Q: What does vdW-DF2 give for TiZrSnS$_{6}$ [Cm, #8]?
A: The volume is 24.3 Å³/atom.